Task: estimate the HISS + transition-state theory with a kT/h prefactor result for an O vacancy near the nitrided SiO<sub>2</sub>/4H-SiC interface (polar faces) (0.6 Å into the amorphous SiO2 from interface 2, the C face, (000-1), of 4H-SiC against nitrided SiO2, total charge 0, reaction: Si-C + H2 → Si-H + H-C) (remark: one path at one site in one model; the reactants have a lower arrangement; not checked against measurements).
Answer: base-10 logarithm of the zero-point-corrected forward rate in s⁻¹ at 125 °C -12.8 and base-10 logarithm of the zero-point-corrected forward rate in s⁻¹ at 400 °C -2.1